Calculated properties

Pca2₁ Hf0.5Zr0.5O2 with 6.25% Gd on cation sites, compensated by vacancies on 1.56% of O sites, (001) epitaxial film, biaxial strain of -3%, alloy modelled by one Hf15Zr15Gd2O63 SQS, spatially uniform switching where the spacer layers turn polar and the polar layers turn into spacers / HSE06 on r2SCAN+rVV10 geometries (remark: not checked against measurements) / polarization switching barrier: 50.1 meV per formula unit